evGW0@r²SCAN run on trigonal Pt1 S8 Sn1 Ti2 (space group P3m1), -1.6% biaxial strain in the (0001) plane finished: calculated band gap = 1.16 eV
B3LYP run on Ba2Sc2S5 (space group Ima2) finished: calculated band gap = 2.91 eV
M06 run on tetragonal Ba1 Hf1 Na2 Se4 (space group I-42m) finished: calculated band gap = 4.03 eV
BEEF-vdW run on tetragonal Cr1 Ni9 Sc2 (space group P4/mmm) finished: calculated band gap = 0.00 eV